Calculated properties

LDA predicts that Al substituting for Ge in Y2Ge2Te5 [P-3m1] (1 in 8) (remark: doubtful: it includes the strain energy of another functional's geometry) has a substitutional energy of -0.17 eV.
PBE+D3(BJ) predicts that a nanosheet of monoclinic Hf3S4Se2 [C2/m] (thickness 1 layer) has a formation energy of -1.48 eV per atom.